Simulation summary

HSE06 predicts that the Zr-Ti-Ag compound ZrTiAg (space group P4/nmm, #129) has an enthalpy of formation of -0.06 eV/atom.